Calculated properties

BaScAuTe3 in Cmcm / PBEsol / bulk modulus K: 44 GPa